{"compound": "[Co(C2O4)(OH)(H2O)3]⁻ dissolved in water", "system": "octahedral, quartet, ligand bound by 2 carboxyl O; ligand, in any protonation state: oxalate", "method": "B3LYP-D4/C-PCM with no outer waters", "bond distance from cobalt to the nearest carboxyl oxygen of the ligand [angstrom]": 2.103, "maximum Co–O(carboxyl) bond distance [angstrom]": 2.121, "Co–O_OH distance [angstrom]": 1.955, "shortest Co–O_w bond distance [angstrom]": 2.202, "longest Co–O(aqua) distance [angstrom]": 2.227}